Computed values

A Si interstitial defect (Siᵢ) in CoAl₄ (Cmmm) was studied in r²SCAN, where its M_tot(host cell + one Si atom) − M_tot(host cell) equals 0.00 Bohr magnetons. Within r²SCAN, a native Si interstitial (Siᵢ) in CoNi₇Si₈ (P1̄) is found to have a M_tot(host cell + one Si atom) − M_tot(host cell) of 0.00 Bohr magnetons. Interstitial Si in Sc2Zn3Ga3 (Pmmm) was studied in r²SCAN, where its M_tot(host cell + one Si atom) − M_tot(host cell) equals 0.00 Bohr magnetons.